DFT results

With r²SCAN+rVV10, we obtain for the reaction Ti(NMe2)3* → Ti(NMe2)2* + NMe2* (further dissociation; following Ti(NMe2)4 → Ti(NMe2)3* + NMe2*; the grafted Ti is bonded to three Ta of the surface) on clean Ta(110) (1.23 nm² cell) (remark: a structure isn't fully relaxed; the starting surface has a lower form) a transition-state interatomic distance of the Ti–N bond broken in the reaction of 2.94 angstrom and a lower bound on ν_imag at the transition state of 55 cm⁻¹.
With optB88-vdW//rev-vdW-DF2, we obtain for the reaction Al(acac)* → Al* + acac* on Al-terminated Ni2Al3(10-11) (acac: acetylacetonate) (remark: the same calculation in rev-vdW-DF2 missed its lab check) a forward activation barrier from the adsorbed reactant of 0.87 eV.
Calculations on randomly distributed substitutional Sn on Si sites in cobalt disilicide (space group Fm-3m, cubic) (5.8 per 100 lattice sites, or 9% of the Si sites) with PBEsol yield a typical nearest-neighbor distance d(Sn–Sn) of 3.74 angstrom, a typical interatomic distance from tin to the closest cobalt atom of 2.43 angstrom, a typical interatomic distance from tin to the closest silicon atom of 2.72 angstrom, a typical nearest-neighbor distance d(Co–Co) of 3.68 angstrom, a typical interatomic distance from cobalt to the closest silicon atom of 2.27 angstrom and a typical nearest-neighbor distance d(Si–Si) of 2.62 angstrom.
With HSE06, we obtain for V_O–Cl complex near the a-HfO2/a-SiO2 interface (0.3 Å into the amorphous HfO2 from interface 1) (remark: one site in one model; a lower structure may be missing; not checked against measurements) an energy required to remove the Cl atom to a free atom, with the Fermi level at the VBM of amorphous HfO2 of 0.22 eV and a binding energy E_b referenced to an isolated Cl atom, positive for a bound state, for the Fermi level at the middle of the amorphous HfO2 band gap of 3.00 eV.
Calculations on an O atom (bonded to 1 In and 2 Ga; 2.38 Å from the defect) at interstitial H (charge -1; as H on metal; nearest metals In at 1.8 Å, Ga at 2.3 Å, Ga at 2.5 Å, In at 3.0 Å and In at 3.1 Å) in a-In-Ga-O (cation ratio In:Ga = 1:2) with LAK on r²SCAN geometries (remark: such values missed their lab check; a learned potential made the glass; usually not the lowest form at this charge) yield a ¹⁷O quadrupolar coupling constant C_Q of 5.02 MHz.
With HSE06, we obtain for Mo_In-O_i in c-indium sesquioxide (charge 0, spin 1/2, on the In site with 6 O at a mean 2.19 Å, about C1 symmetry, nucleus: Mo with 7 O at 1.80 to 2.38 Å, part of the defect and with the most spin) a spin-up minus spin-down electron count in the atom's Voronoi cell of 0.832 electrons, a N_s↑ − N_s↓ in the atom's PAW sphere of 0.003 electrons, a d contribution to the site's PAW-sphere spin magnetisation of 0.772 electrons and a f-projected spin magnetization within the atom's PAW sphere of 0.001 electrons.
With DD-r²SCAN, we obtain for a Cd_Zr center in monoclinic zirconium oxide (space group P21/c, monoclinic) (net spin 2 μB at charge +2 and 1 μB at charge +1) (remark: the same atoms are lower as another defect) a ΔQ (+2/+1) of 2.86 amu^½ Å and a maximum ionic displacement between the +2 and +1 charge states of 0.16 angstrom.
Calculations on an In atom (bonded to 5 O; 3.17 Å from the defect) at an O vacancy holding two H (charge 0; as two H on metals; the missing O was bonded to 3 In and 1 Zn; nearest metals In at 2.0 Å, In at 2.1 Å, In at 2.4 Å, Zn at 2.7 Å and In at 3.3 Å) in amorphous In-Zn oxide (In:Zn = 2:1) with r2SCAN (remark: not checked against measurements; a learned potential made the glass; with the core hole its sign may differ) yield an In 1s binding energy shift in the initial-state approximation, relative to the In mean in the pristine film of -0.09 eV and an initial-state contribution to the In 1s binding energy shift, referenced to the same atom with no defect present of -0.10 eV.
With r2SCAN, we obtain for C on O's site next to a vacancy of O in beta-Ga2O3 (space group C2/m) (on the O site with 3 Ga neighbours at a mean 1.91 Å and the O site with 4 Ga neighbours at a mean 2.01 Å, net spin 0 μB at charge 0 and 1 μB at charge -1) (remark: one charge is never the lowest (negative U); one vibration describes it poorly; the host also self-traps holes; such values missed their lab check) an emission FWHM at 0 K for hole capture in charge state -1 of 0.42 eV.
With r2SCAN, we obtain for interstitial O paired with W substituting for Ru in ruthenium metal (space group P63/mmc, hexagonal) (96-site supercell, 2.81 Å apart, sharing 3 host neighbours, O beside 4 Ru) (remark: not checked against measurements; the interaction reaches far, so further shells and periodic images may matter) a pair binding energy (positive when binding is favorable) of -0.102 eV.
Calculations on Co on Ti's site in tetragonal SrTiO3 (space group I4/mcm) (charge -1, spin 2, about C1 symmetry, nucleus: Co with 6 O at 1.85 to 2.03 Å, part of the defect and with the most spin) with HSE06 (remark: the ground state is unsure; some of the distortion may be the host's own) yield a spin-up minus spin-down electron count in the atom's Voronoi cell of 3.190 electrons, a N_s↑ − N_s↓ in the atom's PAW sphere of 0.001 electrons, an atomic p spin population ρ_p (PAW sphere) of 0.007 electrons and a d contribution to the site's PAW-sphere spin magnetisation of 3.155 electrons.
Calculations on the etch step (*Si)2(*SiCl)SiCl + H2O(g) → (*Si)2SiCl(OH) + *SiHCl (H2O breaking the Si-Si dimer bond) on silicon (100) surface in the 2×1 reconstruction with one chlorine atom at each end of every dimer (1.18 nm² cell) with RPBE//r²SCAN+rVV10 (remark: not checked against measurements) yield an adsorption energy E_ads before reaction (negative = exothermic) of 0.30 eV.
Calculations on a hydroxyl's O at interstitial H (charge -1; with two electrons trapped on metals) in a-In-Ga-O (cation ratio In:Ga = 1:1) with HSE06 ΔSCF on r²SCAN geometries (remark: a learned potential made the glass; some sites may ionize in a larger cell; some sites aren't minima in HSE06; most sites include a lasting rearrangement of the glass; most sites are probably less stable than at charge +1) yield an intersite spread in the chemical shift of the O 1s photoelectron binding energy (1σ, 32 sites) of 0.54 eV.
Calculations on GaP (F-43m) with a substitutional carbon concentration of 1.5×10²¹ cm⁻³ (6.25% of the gallium sublattice) (periodic array of neutral dopants, at the undoped r2SCAN lattice, no spin-orbit coupling) with HSE06 on r²SCAN geometries (remark: not checked against measurements) yield a theoretical E_C − E_V of the undoped host of 2.263 eV.
With HISS, we obtain for F added to a regular Ge-Ge bond near the nitridated GeO2/Ge(001) interface (1.1 Å into the Ge from interface 2) (remark: one site in one model; shallow levels aren't counted; the passivant doesn't stay bonded at the defect) a charge state of lowest formation energy with E_F at the germanium valence band edge of 1 e and a stable charge state with the Fermi level at the conduction band minimum of Ge of -1 e.
Calculations on an O atom (bonded to 1 In and 3 Zn; 2.54 Å from the defect) at interstitial H (charge -1; as a hydroxyl; nearest metals Zn at 2.3 Å, Zn at 2.4 Å, Zn at 2.5 Å, In at 2.5 Å and Zn at 2.8 Å) in In-Ga-Zn oxide (amorphous, 5:1:6 metal atomic ratio) with HSE06 on r²SCAN geometries (remark: such values missed their lab check; a learned potential made the glass; it may ionize in a larger cell; metals trap two of the electrons, and in HSE06 such forms are almost never as stable as charge +1) yield a ¹⁷O quadrupolar coupling constant C_Q of -1.86 MHz.
With PBEsol, we obtain for Cl diffusion along the coincidence interface of Rh(111) with Al-terminated α-Al2O3(0001) (matched at 3:1 surface cells, rotated by 30°, Al2O3 strained by -2.2% and -2.2%) (remark: the same calculation in r2SCAN missed its lab check; an idealized interface; the cell's two interfaces act on each other across the thin layer) an E(substitutional Cl) − E(most stable Cl state there) of 0.59 eV and an energy of the Cl_Rh–V_Rh pair relative to the most stable Cl state there of 0.00 eV.
With PBEsol, we obtain for rock salt Al0.75Sc0.25N with C on 4.17% of the anion sites and O on 4.17% of the anion sites (stress-free, one quasi-random Al36Sc12C2N44O2 cell) (remark: the same calculation in HSE06 missed its lab check) a theoretical electronic band gap (counting any defect levels) of 1.54 eV.
Calculations on the gas-phase reaction CF2C(OH)CHC(CF3)OH → CF2CCHC(CF3)O + H2O with r²SCAN+rVV10//PBE0-D3(BJ) (remark: the same calculation in ωB97M-V missed its lab check on main-group barriers) yield a single-step activation enthalpy at 298 K of 166.2 kJ/mol.
With HSE06 on r²SCAN geometries, we obtain for an O atom (bonded to 1 In and 3 Zn; 3.49 Å from the defect) at an O vacancy (charge 0; the missing O was bonded to 2 In and 2 Zn; nearest metals In at 1.4 Å, Zn at 1.7 Å, In at 2.6 Å, Zn at 2.7 Å and Zn at 3.0 Å) in amorphous In-Zn oxide (In:Zn = 1:1) (remark: such values missed their lab check; a learned potential made the glass; it may ionize in a larger cell) a ¹⁷O quadrupolar coupling constant C_Q of -3.49 MHz.
With RPBE on r²SCAN geometries, we obtain for dissolved Sb in Ti2N (space group P42/mnm) (rich limits set by the pure elements or spontaneous vacancies, ignoring other compounds) (remark: not checked against measurements) a Ti-rich equilibrium activation enthalpy of interstitial diffusion, with its most stable site as the zero of energy of 2.19 eV and a N-rich equilibrium activation enthalpy of interstitial diffusion, with its most stable site as the zero of energy of 3.97 eV.
With HSE06 on r²SCAN geometries, we obtain for an In atom (bonded to 7 O; 3.92 Å from the defect) at interstitial H (charge -1; as H on metal; nearest metals In at 1.8 Å, In at 1.9 Å, In at 2.9 Å, In at 3.0 Å and Ga at 3.7 Å) in amorphous In-Ga oxide (In:Ga = 2:1) (remark: such values missed their lab check, which had only other elements; a learned potential made the glass; usually not the lowest form at this charge) a ¹¹⁵In nuclear quadrupole coupling constant (C_Q) of -281 MHz.
With ωB97X-D3(BJ), we obtain for the gas-phase reaction TaH2F3 + H2 → TaH3F2 + HF an entropy of activation at 298 K and 1 bar (singlet pathway, from separated reactants) of -116.9 J/(mol K) and a zero-point vibrational energy contribution to the enthalpy of activation from separated reactants along the singlet path of 12.8 kJ/mol.
With HSE06, we obtain for the As_Ga substitutional defect near the Al2O3/In0.5Ga0.5As(001) interface (cation-terminated In0.5Ga0.5As face) (3.1 Å into the In0.5Ga0.5As from interface 1, the upper cation-terminated (001) face of In0.5Ga0.5As against Al2O3) (remark: one site in one model; this method missed its lab check) an ε(+2/+1) − E_VBM, In0.5Ga0.5As of 0.23 eV.